Calculated properties

Task: estimate the DFT-r2SCAN result for In2Si2S3O3 in P1, #1 (-2% uniaxial strain parallel to [001]) (remark: without LO-TO splitting).
Answer: ω_max(Γ) 881 cm^-1

Q: What does PET-OMat-S (machine-learned potential) give for YRu2P2 in I4/mmm, #139 (+1.12% shear, axes [100] and [001]) (remark: without LO-TO splitting)?
A: The ω_max(Γ) is 409 cm^-1.

Task: estimate the DFT-r2SCAN result for Fe2Pt in Cmmm (on the lattice of Fe2Co) (remark: doubtful; without LO-TO splitting).
Answer: ω_max(Γ) 372 cm^-1

Task: estimate the PET-OMAD-S (machine-learned potential) result for Ga4BSb5 in Imm2 (remark: without LO-TO splitting).
Answer: ω_max(Γ) 520 cm^-1